Simulation summary

With r2SCAN, we obtain for In2Sn3S7 in P2_1/m a phonon cut-off frequency ν_max of 322 1/cm, a mean vibrational frequency of 170 1/cm, a T_D derived from the average phonon frequency of 325 K, a largest gap in the phonon spectrum of 0 1/cm, an energy of zero-point lattice vibrations of 31.5 meV per atom and a gravimetric heat capacity at constant volume (298 K) of 0.345 J/g·K.
Calculations on La2Ni2O5 in C2/c with r²SCAN+U yield a phonon cut-off frequency ν_max of 700 1/cm, a highest zone-center longitudinal optical phonon frequency of 700 1/cm, a mean vibrational frequency of 302 1/cm, a T_D derived from the average phonon frequency of 579 K, a largest gap in the phonon spectrum of 20 1/cm and an energy of zero-point lattice vibrations of 56.1 meV per atom.
Calculations on AgZr2(PO4)3 in R-3c with r2SCAN yield a phonon cut-off frequency ν_max of 1240 1/cm, a highest zone-center longitudinal optical phonon frequency of 1240 1/cm, a mean vibrational frequency of 467 1/cm, a T_D derived from the average phonon frequency of 896 K, a largest gap in the phonon spectrum of 339 1/cm and an energy of zero-point lattice vibrations of 86.9 meV per atom.
With r2SCAN, we obtain for LBO (LiB3O5) a phonon cut-off frequency ν_max of 1568 1/cm, a highest zone-center longitudinal optical phonon frequency of 1568 1/cm, a mean vibrational frequency of 668 1/cm, a T_D derived from the average phonon frequency of 1282 K, a largest gap in the phonon spectrum of 115 1/cm and an energy of zero-point lattice vibrations of 124.3 meV per atom.
Calculations on Sr2TeF2 in I4/mmm with r2SCAN yield a phonon cut-off frequency ν_max of 364 1/cm, a highest zone-center longitudinal optical phonon frequency of 363 1/cm, a mean vibrational frequency of 167 1/cm, a T_D derived from the average phonon frequency of 320 K, a largest gap in the phonon spectrum of 23 1/cm and an energy of zero-point lattice vibrations of 31.0 meV per atom.
With r2SCAN, we obtain for double perovskite NaCa2IO6 a phonon cut-off frequency ν_max of 756 1/cm, a highest zone-center longitudinal optical phonon frequency of 756 1/cm, a mean vibrational frequency of 357 1/cm, a T_D derived from the average phonon frequency of 685 K, a largest gap in the phonon spectrum of 90 1/cm and an energy of zero-point lattice vibrations of 66.4 meV per atom.
With r2SCAN, we obtain for Sr2CaRhO6 in P2_1/c a phonon cut-off frequency ν_max of 708 1/cm, a mean vibrational frequency of 306 1/cm, a T_D derived from the average phonon frequency of 587 K, a largest gap in the phonon spectrum of 44 1/cm, an energy of zero-point lattice vibrations of 56.9 meV per atom and a gravimetric heat capacity at constant volume (298 K) of 0.489 J/g·K.
With r2SCAN, we obtain for Cu2Cr3SnS8 in R-3m a phonon cut-off frequency ν_max of 374 1/cm, a mean vibrational frequency of 231 1/cm, a T_D derived from the average phonon frequency of 443 K, a largest gap in the phonon spectrum of 10 1/cm, an energy of zero-point lattice vibrations of 42.9 meV per atom and a gravimetric heat capacity at constant volume (298 K) of 0.473 J/g·K.
Calculations on In2Se3 in R-3c with r²SCAN+rVV10 (remark: may be too low, without LO-TO splitting) yield a phonon cut-off frequency ν_max of 216 1/cm.
Calculations on Bi2Te2S in P2_1/m with r²SCAN+rVV10 yield a phonon cut-off frequency ν_max of 262 1/cm, a highest zone-center longitudinal optical phonon frequency of 262 1/cm, a mean vibrational frequency of 100 1/cm, a T_D derived from the average phonon frequency of 193 K, a largest gap in the phonon spectrum of 33 1/cm and an energy of zero-point lattice vibrations of 18.7 meV per atom.
Calculations on Pb2OClF in Cmme with r2SCAN yield a phonon cut-off frequency ν_max of 472 1/cm, a highest zone-center longitudinal optical phonon frequency of 463 1/cm, a mean vibrational frequency of 167 1/cm, a T_D derived from the average phonon frequency of 320 K, a largest gap in the phonon spectrum of 0 1/cm and an energy of zero-point lattice vibrations of 31.0 meV per atom.
With r²SCAN+U, we obtain for Ba5Y8Mn4O21 in I4/m a phonon cut-off frequency ν_max of 614 1/cm, a highest zone-center longitudinal optical phonon frequency of 605 1/cm, a mean vibrational frequency of 275 1/cm, a T_D derived from the average phonon frequency of 528 K, a largest gap in the phonon spectrum of 0 1/cm and an energy of zero-point lattice vibrations of 51.1 meV per atom.
Calculations on Mn7F16 in R-3 with r²SCAN+U yield a phonon cut-off frequency ν_max of 592 1/cm, a highest zone-center longitudinal optical phonon frequency of 592 1/cm, a mean vibrational frequency of 255 1/cm, a T_D derived from the average phonon frequency of 488 K, a largest gap in the phonon spectrum of 132 1/cm and an energy of zero-point lattice vibrations of 47.3 meV per atom.
Calculations on Cu6InO8 in Fm-3m with r2SCAN (remark: may be too low, without LO-TO splitting) yield a phonon cut-off frequency ν_max of 591 1/cm.
Calculations on V4Fe2Si5 in Ibam with r2SCAN yield a phonon cut-off frequency ν_max of 557 1/cm, a mean vibrational frequency of 282 1/cm, a T_D derived from the average phonon frequency of 542 K, a largest gap in the phonon spectrum of 0 1/cm, an energy of zero-point lattice vibrations of 52.5 meV per atom and a gravimetric heat capacity at constant volume (298 K) of 0.510 J/g·K.
Calculations on AgAlGeSe4 in I-4 with r²SCAN+rVV10 yield a phonon cut-off frequency ν_max of 374 1/cm, a highest zone-center longitudinal optical phonon frequency of 374 1/cm, a mean vibrational frequency of 169 1/cm, a T_D derived from the average phonon frequency of 323 K, a largest gap in the phonon spectrum of 63 1/cm and an energy of zero-point lattice vibrations of 31.3 meV per atom.